Relaxed structures from a DFT study of the reaction O-W(NtBu)2(NMe2)* + H2O → O-W(NtBu)2(OH)* + HNMe2 (co-reactant's ligand exchange; following O-H* + W(NtBu)2(NMe2)2 → O-W(NtBu)2(NMe2)* + HNMe2; the grafted W is bonded to two O of the surface) on hydroxylated monoclinic HfO2(-111), with 2.3 terminal OH and 2.3 bridging OH per nm²

They can include metastable forms and reference structures, such as a clean host or a free molecule. Learned potentials proposed many of the starting structures, and made any amorphous part.

A slab (C8H30Hf36N2O79W), relaxed in r2SCAN+rVV10 with the first 45 atoms held:
156
Lattice="11.8704 0 0 -4.9449 11.0328 0 0 0 30" pbc="T T F"
H 5.751 0.775 6.004
H 0.148 4.439 6
H 6.411 8.122 6.001
O 6.536 0.742 6.556
O 0.933 4.409 6.553
O 7.196 8.091 6.554
H 7.313 2.317 6.789
H 1.708 5.995 6.787
H -3.897 9.674 6.787
O 7.827 3.063 7.194
O 2.221 6.74 7.193
O -3.384 10.418 7.194
O 10.59 0.437 7.717
O 4.985 4.115 7.717
O -0.62 7.793 7.717
O 4.18 0.523 7.891
O -1.425 4.201 7.891
O 4.84 7.878 7.891
O 1.743 1.992 8.309
Hf 9.5 2.307 8.263
O 8.008 5.67 8.308
Hf 3.895 5.984 8.263
O 2.403 9.348 8.307
Hf -1.71 9.662 8.263
Hf 6.26 0.164 8.485
O 8.253 0.694 8.528
Hf 3.756 2.563 8.468
Hf 0.655 3.841 8.484
O 2.648 4.372 8.528
Hf -1.849 6.241 8.467
Hf 6.92 7.519 8.484
O -2.957 8.05 8.527
Hf 4.416 9.918 8.467
Hf 0.508 0.409 8.787
Hf 6.774 4.087 8.787
Hf 1.168 7.764 8.787
O 5.817 2.115 9.188
O 0.213 5.793 9.187
O 6.478 9.47 9.187
O -0.555 2.245 9.378
O 5.71 5.923 9.378
O 0.105 9.6 9.378
O 8.502 3.201 9.729
O 2.897 6.879 9.728
O -2.708 10.556 9.728
O 3.701 2.765 10.432
O -1.91 6.448 10.434
O 4.362 10.119 10.433
O 6.608 0.148 10.793
O 1.009 3.824 10.784
O 7.283 7.506 10.8
O 0.208 0.294 10.942
O 6.473 3.979 10.937
O 0.863 7.662 10.948
Hf 5.494 1.976 11.292
Hf -0.117 5.66 11.301
Hf 6.151 9.33 11.289
Hf -0.268 2.277 11.534
Hf 5.999 5.958 11.545
O 4.221 0.416 11.612
O -1.384 4.084 11.599
O 4.887 7.769 11.607
Hf 0.384 9.64 11.609
O 9.625 1.675 11.672
Hf 8.512 3.488 11.748
O 4.024 5.363 11.671
Hf 2.901 7.18 11.747
O -1.589 9.032 11.705
Hf -2.683 10.853 11.752
Hf 8.356 0.119 11.978
Hf 2.759 3.806 11.97
Hf -2.827 7.448 12.006
O 1.776 1.794 12.346
O 8.037 5.464 12.363
O 2.428 9.16 12.352
O 7.226 1.948 12.508
O 1.633 5.635 12.492
O -3.972 9.306 12.524
O 4.562 3.01 12.843
O 5.208 10.345 12.843
O -1.069 6.637 12.855
O -0.278 2.545 13.56
O 5.991 6.217 13.581
O 0.36 9.917 13.639
O 8.802 3.495 13.904
O 3.227 7.195 13.901
O -2.388 10.893 13.956
O 8.045 0 14.075
O 2.425 3.691 14.054
O -3.17 7.322 14.127
Hf 1.469 1.693 14.482
Hf 7.744 5.343 14.499
Hf 2.102 9.047 14.49
Hf -3.649 9.322 14.709
O 5.601 1.426 14.845
Hf 7.596 1.925 14.811
Hf 4.501 3.252 14.797
O 0.003 5.041 14.768
Hf 1.995 5.612 14.788
O 6.264 8.751 14.765
Hf 5.137 10.565 14.802
Hf -1.088 6.808 14.877
O 0.917 7.432 14.902
O 0.227 0.106 14.962
Hf -1.266 3.435 15.035
O 6.519 3.784 15.011
Hf 4.994 7.153 15.029
Hf -0.617 10.918 15.242
O 9.684 1.561 15.413
O 4.059 5.264 15.427
O -1.559 8.903 15.377
O 3.242 1.754 15.5
O 9.511 5.249 15.575
O 3.929 9.013 15.559
O 0.427 2.701 16.101
O 6.687 6.385 16.118
O 1.193 10.06 16.081
H 0.94 3.458 16.485
H 7.201 7.102 16.53
H 1.711 10.763 16.538
O 1.701 5.046 16.738
O -3.733 8.889 16.746
O 7.413 1.35 16.761
O -0.89 7.254 17.073
H 8.252 1.317 17.229
H 2.511 5 17.254
W -2.01 8.877 17.443
N -1.292 10.608 17.42
H 5.348 1.757 17.535
H 3.692 2.447 17.645
H -0.719 6.612 17.767
C 4.454 1.858 18.155
C 3.891 0.492 18.577
H 1.844 1.183 18.608
H 0.926 10.75 18.979
H 4.754 2.397 19.056
N -2.331 8.434 19.108
C 2.566 0.746 19.302
H 9.204 5.807 19.286
H 7.173 7.304 19.458
C -0.022 10.875 19.506
H -2.795 10.854 19.698
H -0.367 9.898 19.843
H 2.719 1.444 20.129
H -1.161 6.247 20.129
C -2.253 6.281 20.179
C -2.741 7.731 20.289
C 7.598 7.769 20.35
H 5.095 0.472 20.382
H 7.246 8.8 20.399
H 9.302 5.706 21.052
H 7.239 7.232 21.23
C -2.142 8.393 21.534
H -1.052 8.353 21.506
H -2.447 9.438 21.601
H -2.483 7.874 22.432

A slab (C8H30Hf36N2O79W), relaxed in r2SCAN+rVV10 with the first 45 atoms held:
156
Lattice="11.8704 0 0 -4.9449 11.0328 0 0 0 30" pbc="T T F"
H 5.751 0.775 6.004
H 0.148 4.439 6
H 6.411 8.122 6.001
O 6.536 0.742 6.556
O 0.933 4.409 6.553
O 7.196 8.091 6.554
H 7.313 2.317 6.789
H 1.708 5.995 6.787
H -3.897 9.674 6.787
O 7.827 3.063 7.194
O 2.221 6.74 7.193
O -3.384 10.418 7.194
O 10.59 0.437 7.717
O 4.985 4.115 7.717
O -0.62 7.793 7.717
O 4.18 0.523 7.891
O -1.425 4.201 7.891
O 4.84 7.878 7.891
O 1.743 1.992 8.309
Hf 9.5 2.307 8.263
O 8.008 5.67 8.308
Hf 3.895 5.984 8.263
O 2.403 9.348 8.307
Hf -1.71 9.662 8.263
Hf 6.26 0.164 8.485
O 8.253 0.694 8.528
Hf 3.756 2.563 8.468
Hf 0.655 3.841 8.484
O 2.648 4.372 8.528
Hf -1.849 6.241 8.467
Hf 6.92 7.519 8.484
O -2.957 8.05 8.527
Hf 4.416 9.918 8.467
Hf 0.508 0.409 8.787
Hf 6.774 4.087 8.787
Hf 1.168 7.764 8.787
O 5.817 2.115 9.188
O 0.213 5.793 9.187
O 6.478 9.47 9.187
O -0.555 2.245 9.378
O 5.71 5.923 9.378
O 0.105 9.6 9.378
O 8.502 3.201 9.729
O 2.897 6.879 9.728
O -2.708 10.556 9.728
O 3.701 2.765 10.432
O -1.909 6.448 10.434
O 4.361 10.119 10.433
O 6.608 0.148 10.793
O 1.009 3.824 10.785
O 7.283 7.506 10.8
O 0.209 0.294 10.942
O 6.473 3.979 10.937
O 0.862 7.662 10.948
Hf 5.494 1.976 11.291
Hf -0.117 5.66 11.301
Hf 6.152 9.33 11.289
Hf -0.268 2.277 11.534
Hf 5.999 5.958 11.545
O 4.221 0.416 11.612
O -1.384 4.084 11.599
O 4.887 7.769 11.607
Hf 0.384 9.64 11.609
O 9.625 1.676 11.671
Hf 8.512 3.488 11.748
O 4.024 5.363 11.671
Hf 2.901 7.18 11.747
O -1.589 9.032 11.704
Hf -2.683 10.853 11.752
Hf 8.357 0.12 11.978
Hf 2.758 3.805 11.971
Hf -2.827 7.448 12.006
O 1.776 1.794 12.347
O 8.037 5.464 12.362
O 2.428 9.16 12.352
O 7.226 1.948 12.508
O 1.634 5.635 12.493
O -3.972 9.307 12.523
O 4.562 3.009 12.844
O 5.208 10.346 12.842
O -1.068 6.637 12.855
O -0.277 2.546 13.561
O 5.991 6.217 13.582
O 0.36 9.918 13.639
O 8.802 3.496 13.905
O 3.228 7.195 13.901
O -2.388 10.893 13.956
O 8.045 0.001 14.075
O 2.425 3.691 14.055
O -3.17 7.322 14.125
Hf 1.469 1.693 14.482
Hf 7.744 5.344 14.5
Hf 2.102 9.047 14.49
Hf -3.651 9.321 14.709
O 5.601 1.425 14.847
Hf 7.596 1.925 14.811
Hf 4.501 3.251 14.797
O 0.003 5.041 14.768
Hf 1.996 5.612 14.787
O 6.262 8.751 14.762
Hf 5.137 10.565 14.801
Hf -1.088 6.809 14.877
O 0.917 7.433 14.898
O 0.226 0.106 14.962
Hf -1.266 3.437 15.035
O 6.52 3.783 15.011
Hf 4.994 7.153 15.03
Hf -0.617 10.918 15.242
O 9.684 1.561 15.411
O 4.059 5.264 15.426
O -1.562 8.902 15.377
O 3.242 1.753 15.502
O 9.511 5.252 15.575
O 3.929 9.014 15.56
O 0.426 2.701 16.102
O 6.686 6.384 16.118
O 1.193 10.06 16.081
H 0.939 3.458 16.486
H 7.198 7.097 16.538
H 1.712 10.763 16.537
O 1.699 5.056 16.74
O -3.736 8.887 16.743
O 7.417 1.346 16.76
O -0.876 7.266 17.072
H 8.257 1.313 17.227
H 2.509 5.01 17.255
W -2.013 8.876 17.444
N -1.293 10.605 17.421
H 5.374 1.733 17.546
H 3.727 2.447 17.636
H -0.649 6.643 17.767
C 4.474 1.848 18.156
C 3.884 0.494 18.576
H 1.848 1.212 18.562
H 0.901 10.727 19.018
H 4.771 2.387 19.058
N -2.335 8.429 19.107
H 7.903 6.324 19.203
C 2.55 0.768 19.273
C -0.054 10.869 19.528
H -2.831 10.883 19.663
H -1.556 5.934 19.759
H 7.068 7.767 19.792
H -0.417 9.899 19.867
C 7.826 7.022 20.038
H 2.693 1.467 20.101
C -2.695 7.706 20.293
H 5.057 0.473 20.401
C -1.614 6.656 20.578
H -0.639 7.131 20.701
H 7.504 6.472 20.925
H -3.591 9.413 21.288
H -1.85 6.104 21.49
C -2.81 8.674 21.474
H -1.869 9.2 21.64
H -3.066 8.123 22.381

A slab (C8H30Hf36N2O79W), relaxed in r2SCAN+rVV10 with the first 45 atoms held:
156
Lattice="11.8704 0 0 -4.9449 11.0328 0 0 0 30" pbc="T T F"
H 5.751 0.775 6.004
H 0.148 4.439 6
H 6.411 8.122 6.001
O 6.536 0.742 6.556
O 0.933 4.409 6.553
O 7.196 8.091 6.554
H 7.313 2.317 6.789
H 1.708 5.995 6.787
H -3.897 9.674 6.787
O 7.827 3.063 7.194
O 2.221 6.74 7.193
O -3.384 10.418 7.194
O 10.59 0.437 7.717
O 4.985 4.115 7.717
O -0.62 7.793 7.717
O 4.18 0.523 7.891
O -1.425 4.201 7.891
O 4.84 7.878 7.891
O 1.743 1.992 8.309
Hf 9.5 2.307 8.263
O 8.008 5.67 8.308
Hf 3.895 5.984 8.263
O 2.403 9.348 8.307
Hf -1.71 9.662 8.263
Hf 6.26 0.164 8.485
O 8.253 0.694 8.528
Hf 3.756 2.563 8.468
Hf 0.655 3.841 8.484
O 2.648 4.372 8.528
Hf -1.849 6.241 8.467
Hf 6.92 7.519 8.484
O -2.957 8.05 8.527
Hf 4.416 9.918 8.467
Hf 0.508 0.409 8.787
Hf 6.774 4.087 8.787
Hf 1.168 7.764 8.787
O 5.817 2.115 9.188
O 0.213 5.793 9.187
O 6.478 9.47 9.187
O -0.555 2.245 9.378
O 5.71 5.923 9.378
O 0.105 9.6 9.378
O 8.502 3.201 9.729
O 2.897 6.879 9.728
O -2.708 10.556 9.728
O 3.708 2.77 10.438
O -1.9 6.464 10.427
O 4.359 10.127 10.431
O 6.618 0.168 10.812
O 1.016 3.816 10.795
O 7.283 7.52 10.786
O 0.207 0.304 10.949
O 6.467 3.971 10.944
O 0.86 7.661 10.948
Hf 5.497 1.982 11.295
Hf -0.109 5.656 11.295
Hf 6.154 9.33 11.276
O -1.386 4.086 11.549
Hf 5.995 5.965 11.533
O 4.221 0.418 11.583
Hf -0.282 2.287 11.59
O 4.878 7.763 11.575
Hf 0.386 9.651 11.61
O 9.614 1.674 11.689
Hf 8.523 3.508 11.731
O 4.028 5.342 11.694
Hf 2.9 7.163 11.748
O -1.576 9.046 11.73
Hf -2.687 10.871 11.757
Hf 8.36 0.112 11.996
Hf 2.75 3.789 11.986
Hf -2.824 7.466 11.983
O 8.036 5.492 12.315
O 2.421 9.143 12.341
O 1.76 1.799 12.371
O 1.626 5.622 12.502
O -3.97 9.324 12.512
O 7.237 1.966 12.567
O -1.069 6.623 12.843
O 5.189 10.3 12.83
O 4.541 2.929 12.874
O -0.295 2.59 13.616
O 6.005 6.265 13.557
O 0.4 10.008 13.65
O 8.868 3.571 13.832
O 3.232 7.176 13.896
O -2.363 10.913 13.963
O 2.429 3.69 14.077
O -3.16 7.355 14.086
O 3.059 11 14.089
Hf 7.767 5.385 14.442
Hf 1.433 1.714 14.506
Hf 2.139 9.032 14.468
Hf 7.69 2.013 14.738
Hf -3.624 9.334 14.7
Hf 4.517 3.258 14.813
O 6.51 3.83 14.828
Hf 1.967 5.592 14.808
O 6.298 8.714 14.788
Hf 5.146 10.504 14.78
O 0.237 0.09 14.945
O -0.026 5.03 14.854
Hf -1.078 6.824 14.852
O 0.924 7.432 14.876
Hf 5.001 7.132 15.032
O 5.728 1.47 15.127
O 9.711 1.425 15.18
Hf -1.383 3.435 15.195
Hf -0.584 10.941 15.255
O 4.071 5.245 15.438
O -1.545 8.919 15.382
O 3.262 1.747 15.521
O -2.377 5.361 15.563
O 3.932 8.957 15.567
O 6.697 6.342 16.119
O 1.209 9.995 16.096
O 0.393 2.679 16.156
O 8.578 3.015 16.455
H 0.903 3.428 16.543
H 7.211 7.064 16.52
O -3.704 8.939 16.748
H 8.124 3.775 16.837
O 1.727 5.083 16.777
H 1.098 9.542 16.935
O -0.832 7.28 17.081
H 2.558 5.025 17.257
H 4.275 2.302 17.547
W -1.99 8.864 17.452
N -1.157 10.545 17.466
H 5.784 1.37 17.706
H -0.677 6.616 17.759
C 4.858 1.657 18.205
H 2.118 1.397 18.376
C 4.037 0.429 18.617
H 5.116 2.228 19.099
N -2.366 8.407 19.103
C 2.689 0.903 19.166
H 7.144 7.201 19.2
H 9.214 5.77 19.294
H 0.884 10.453 19.303
H 2.106 0.057 19.533
C -0.099 10.73 19.693
H 2.836 1.61 19.986
H -0.613 9.831 20.023
C 7.45 7.703 20.12
H 7.067 8.725 20.093
C -2.354 6.273 20.215
C -2.892 7.709 20.241
H -1.264 6.271 20.28
H 4.999 0.349 20.557
H 7.003 7.181 20.969
H 9.124 5.704 21.061
C -2.466 8.409 21.534
H -2.791 9.451 21.532
H -1.381 8.386 21.65
H -2.915 7.908 22.394

A slab (C8H30Hf36N2O79W), relaxed in r2SCAN+rVV10 with the first 45 atoms held:
156
Lattice="11.8704 0 0 -4.9449 11.0328 0 0 0 30" pbc="T T F"
H 5.751 0.775 6.004
H 0.148 4.439 6
H 6.411 8.122 6.001
O 6.536 0.742 6.556
O 0.933 4.409 6.553
O 7.196 8.091 6.554
H 7.313 2.317 6.789
H 1.708 5.995 6.787
H -3.897 9.674 6.787
O 7.827 3.063 7.194
O 2.221 6.74 7.193
O -3.384 10.418 7.194
O 10.59 0.437 7.717
O 4.985 4.115 7.717
O -0.62 7.793 7.717
O 4.18 0.523 7.891
O -1.425 4.201 7.891
O 4.84 7.878 7.891
O 1.743 1.992 8.309
Hf 9.5 2.307 8.263
O 8.008 5.67 8.308
Hf 3.895 5.984 8.263
O 2.403 9.348 8.307
Hf -1.71 9.662 8.263
Hf 6.26 0.164 8.485
O 8.253 0.694 8.528
Hf 3.756 2.563 8.468
Hf 0.655 3.841 8.484
O 2.648 4.372 8.528
Hf -1.849 6.241 8.467
Hf 6.92 7.519 8.484
O -2.957 8.05 8.527
Hf 4.416 9.918 8.467
Hf 0.508 0.409 8.787
Hf 6.774 4.087 8.787
Hf 1.168 7.764 8.787
O 5.817 2.116 9.188
O 0.213 5.793 9.187
O 6.478 9.47 9.187
O -0.556 2.245 9.378
O 5.71 5.923 9.378
O 0.104 9.6 9.378
O 8.502 3.201 9.728
O 2.897 6.879 9.728
O -2.708 10.556 9.728
O 3.7 2.765 10.432
O -1.91 6.448 10.434
O 4.362 10.119 10.433
O 6.608 0.148 10.793
O 1.009 3.824 10.784
O 7.283 7.506 10.8
O 0.208 0.294 10.942
O 6.473 3.979 10.937
O 0.862 7.662 10.948
Hf 5.494 1.977 11.291
Hf -0.117 5.66 11.301
Hf 6.151 9.33 11.289
Hf -0.268 2.277 11.534
Hf 5.999 5.958 11.545
O 4.221 0.416 11.612
O -1.384 4.084 11.599
O 4.887 7.769 11.607
Hf 0.384 9.64 11.609
O 9.625 1.675 11.672
Hf 8.512 3.487 11.748
O 4.024 5.363 11.671
Hf 2.901 7.18 11.747
O -1.589 9.032 11.705
Hf -2.683 10.853 11.752
Hf 8.357 0.119 11.978
Hf 2.758 3.806 11.97
Hf -2.827 7.448 12.007
O 1.776 1.794 12.347
O 8.037 5.463 12.363
O 2.428 9.16 12.352
O 7.226 1.948 12.507
O 1.633 5.634 12.492
O -3.972 9.306 12.524
O 4.562 3.01 12.843
O 5.208 10.345 12.843
O -1.068 6.637 12.855
O -0.278 2.545 13.56
O 5.991 6.218 13.581
O 0.36 9.917 13.639
O 8.801 3.495 13.904
O 3.227 7.195 13.901
O -2.388 10.892 13.956
O 8.045 0 14.075
O 2.425 3.692 14.054
O -3.17 7.322 14.127
Hf 1.469 1.693 14.482
Hf 7.744 5.343 14.499
Hf 2.103 9.047 14.49
Hf -3.649 9.322 14.71
O 5.601 1.426 14.845
Hf 7.595 1.925 14.811
Hf 4.501 3.252 14.797
O 0.003 5.041 14.768
Hf 1.995 5.612 14.788
O 6.264 8.751 14.766
Hf 5.138 10.565 14.802
Hf -1.089 6.808 14.877
O 0.917 7.432 14.902
O 0.227 0.106 14.963
Hf -1.266 3.435 15.035
O 6.519 3.784 15.011
Hf 4.994 7.153 15.029
Hf -0.617 10.918 15.241
O 9.684 1.56 15.413
O 4.06 5.264 15.427
O -1.559 8.903 15.377
O 3.242 1.754 15.499
O 9.511 5.249 15.575
O 3.929 9.013 15.559
O 0.426 2.701 16.101
O 6.687 6.385 16.118
O 1.193 10.06 16.08
H 0.939 3.458 16.485
H 7.201 7.102 16.531
H 1.712 10.763 16.537
O 1.702 5.046 16.738
O -3.732 8.89 16.748
O 7.413 1.351 16.761
O -0.892 7.253 17.073
H 8.252 1.318 17.229
H 2.512 5.002 17.253
W -2.009 8.878 17.444
N -1.291 10.609 17.419
H 5.345 1.762 17.529
H 3.687 2.447 17.646
H -0.72 6.61 17.766
C 4.453 1.86 18.152
C 3.896 0.493 18.576
H 1.847 1.177 18.619
H 0.937 10.758 18.966
H 4.755 2.4 19.053
N -2.326 8.438 19.11
C 2.575 0.743 19.309
H 9.107 5.828 19.288
H 7.143 7.41 19.522
C -0.01 10.877 19.498
H -2.781 10.85 19.709
H -0.349 9.898 19.833
H 2.731 1.442 20.134
H -1.222 6.2 20.097
C -2.309 6.28 20.172
C -2.732 7.749 20.301
H 5.108 0.472 20.375
C 7.612 7.85 20.404
H 7.305 8.895 20.469
H 9.244 5.715 21.051
H 7.256 7.324 21.292
H -0.985 8.293 21.471
C -2.071 8.379 21.53
H -2.329 9.436 21.609
H -2.409 7.87 22.436

A slab (C8H30Hf36N2O79W), relaxed in r2SCAN+rVV10 with the first 45 atoms held:
156
Lattice="11.8704 0 0 -4.9449 11.0328 0 0 0 30" pbc="T T F"
H 5.751 0.775 6.004
H 0.148 4.439 6
H 6.411 8.122 6.001
O 6.536 0.742 6.556
O 0.933 4.409 6.553
O 7.196 8.091 6.554
H 7.313 2.317 6.789
H 1.708 5.995 6.787
H -3.897 9.674 6.787
O 7.827 3.063 7.194
O 2.221 6.74 7.193
O -3.384 10.418 7.194
O 10.59 0.437 7.717
O 4.985 4.115 7.717
O -0.62 7.793 7.717
O 4.18 0.523 7.891
O -1.425 4.201 7.891
O 4.84 7.878 7.891
O 1.743 1.992 8.309
Hf 9.5 2.307 8.263
O 8.008 5.67 8.308
Hf 3.895 5.984 8.263
O 2.403 9.348 8.307
Hf -1.71 9.662 8.263
Hf 6.26 0.164 8.485
O 8.253 0.694 8.528
Hf 3.756 2.563 8.468
Hf 0.655 3.841 8.484
O 2.648 4.372 8.528
Hf -1.849 6.241 8.467
Hf 6.92 7.519 8.484
O -2.957 8.05 8.527
Hf 4.416 9.918 8.467
Hf 0.508 0.409 8.787
Hf 6.774 4.087 8.787
Hf 1.168 7.764 8.787
O 5.817 2.116 9.188
O 0.213 5.793 9.187
O 6.478 9.47 9.187
O -0.556 2.245 9.378
O 5.71 5.923 9.378
O 0.104 9.6 9.378
O 8.502 3.201 9.728
O 2.897 6.879 9.728
O -2.708 10.556 9.728
O 3.701 2.766 10.433
O -1.908 6.458 10.437
O 4.363 10.121 10.431
O 6.608 0.147 10.793
O 1.009 3.828 10.784
O 7.285 7.504 10.798
O 0.208 0.294 10.943
O 6.475 3.981 10.937
O 0.862 7.662 10.949
Hf 5.494 1.976 11.291
Hf -0.122 5.665 11.306
Hf 6.156 9.327 11.288
Hf -0.266 2.279 11.531
Hf 6 5.961 11.539
O 4.222 0.416 11.614
O -1.387 4.086 11.591
O 4.885 7.768 11.601
Hf 0.385 9.64 11.609
O 9.627 1.674 11.679
Hf 8.513 3.486 11.744
O 4.025 5.364 11.673
Hf 2.9 7.178 11.746
O -1.587 9.032 11.705
Hf -2.685 10.85 11.755
Hf 8.358 0.115 11.976
Hf 2.757 3.809 11.97
Hf -2.826 7.453 12.015
O 1.779 1.796 12.343
O 8.043 5.466 12.358
O 2.43 9.156 12.352
O 7.227 1.948 12.506
O 1.63 5.636 12.496
O -3.97 9.302 12.521
O 4.568 3.015 12.842
O 5.201 10.327 12.842
O -1.075 6.636 12.871
O -0.269 2.57 13.552
O 6.007 6.238 13.572
O 0.363 9.912 13.638
O 8.796 3.5 13.9
O 3.228 7.183 13.905
O -2.386 10.894 13.957
O 8.046 0 14.072
O 2.432 3.697 14.053
O -3.176 7.321 14.152
Hf 1.47 1.695 14.474
Hf 7.758 5.345 14.484
Hf 2.103 9.044 14.49
Hf -3.649 9.328 14.738
O 5.607 1.43 14.837
Hf 7.603 1.924 14.805
Hf 4.502 3.249 14.794
O 0.003 5.047 14.784
Hf 1.992 5.609 14.799
O 6.275 8.738 14.791
Hf 5.138 10.562 14.797
O 0.212 0.118 14.903
Hf -1.093 6.813 14.904
O 0.917 7.432 14.927
Hf -1.261 3.436 15.035
O 6.528 3.783 15.043
Hf 4.994 7.158 15.018
Hf -0.608 10.925 15.236
O 9.687 1.56 15.4
O 4.064 5.259 15.446
O -1.556 8.915 15.388
O 3.245 1.756 15.495
O 9.511 5.234 15.578
O 3.928 9.012 15.553
O 0.425 2.693 16.097
O 6.628 6.304 16.131
O 1.209 10.066 16.07
H 0.941 3.447 16.486
H 1.724 10.764 16.536
O 1.705 5.022 16.743
H 6.365 5.573 16.702
O 7.431 1.357 16.76
O -3.709 9.164 16.781
O -0.972 7.267 17.095
H 8.275 1.314 17.217
H 2.514 4.974 17.259
N -1.205 10.656 17.428
H 5.418 1.816 17.492
W -2.007 8.965 17.458
H 3.757 2.499 17.622
H -0.86 6.623 17.8
C 4.534 1.921 18.124
C 3.985 0.556 18.569
H 1.929 1.223 18.611
H 4.844 2.47 19.016
H 1.026 10.829 18.966
N -2.34 8.548 19.128
C 2.668 0.82 19.307
H 8.84 6 19.291
C 0.079 10.951 19.496
H 7.049 7.79 19.559
H -2.676 10.939 19.743
H -0.26 9.973 19.836
H 2.827 1.549 20.105
H -1.457 6.199 20.096
C -2.53 6.393 20.179
C -2.796 7.897 20.319
H 5.195 0.552 20.37
C 7.568 8.154 20.447
H 7.373 9.223 20.539
H 8.97 5.856 21.054
H 7.168 7.648 21.328
H -0.981 8.262 21.451
C -2.052 8.448 21.539
H -2.207 9.524 21.631
H -2.415 7.967 22.449
